DFT (PBEsol) predicts that WPbLi₂O₆ (P4/m, #83) (at the lattice parameters of Li₂TiWO₆) has an electron band mass of 0.28 m_e.
DFT (PBE) gives AlGaIn₂N₄ (P3m1, #156) (+0.5% (112̄0) biaxial strain) an electron band mass of 0.08 m_e.